{"formula": "GaAlAs₂ (P-4m2) containing 1.4×10²¹ Se atoms/cm³ in place of 6.25% of the As atoms", "case": "ordered alloy, periodic array of neutral dopants, at the undoped r2SCAN lattice, no spin-orbit coupling", "xc": "LAK on r²SCAN geometries", "remark": "the same calculation in HSE06 missed its lab check; the sampled k-points may miss some valleys", "shift of the absorption edge to higher energy in the dopant-free host with the same number of extra electrons in jellium [eV]": 0.366, "m*_opt (undoped host + jellium, same electron concentration) [m_e]": 0.386, "bare free-carrier plasmon energy of the impurity-free host with the same number of added electrons in jellium [eV]": 2.21}
{"formula": "β-Ga2O3 (C2/m) with Ti on 1.67% of the Ga sites (6.3×10²⁰ cm⁻³)", "case": "periodic array of neutral dopants, site beside 6 O, at the undoped r2SCAN lattice, no spin-orbit coupling", "xc": "DFT (r2SCAN)", "remark": "the same calculation in HSE06 missed its lab check; dopant states pin the Fermi level, so the carrier count is an estimate", "Moss–Burstein shift from rigid-band filling of the pure host to the same electron concentration [eV]": 0.319, "rigid-band electron optical effective mass of the undoped host at equal carrier density [m_e]": 0.305, "ħω_p (unscreened, undoped host in the RBA, equal electron density) [eV]": 0.738}